First-principles data

| Formula | Space group | System | Theory | Theoretical Eg^dir [eV] |
|---|---|---|---|---|
| monoclinic Hg₃ZnS₃Te | Pm, no. 6 | at the lattice parameters of Cd₃ZnS₃Te | HISS | 0.975 |